DFT results

c-indium(III) oxide, Os on the In site (Os_In), charge +3, spin 1, on the In site with 6 O at a mean 2.19 Å, about C2 symmetry, nucleus: In with 6 O at 2.13 to 2.41 Å, 3.43 Å from the atom with the most spin, mean of 2 alike by HSE06 => quadrupole coupling eQVzz/h of ¹¹⁵In 205 MHz, field-gradient asymmetry η 0.52, net spin on the atom (in its Voronoi cell) 0.007 electrons, net s spin on the atom (in its PAW sphere) 0.003 electrons, net p spin on the atom (in its PAW sphere) 0.003 electrons, net d spin on the atom (in its PAW sphere) 0.001 electrons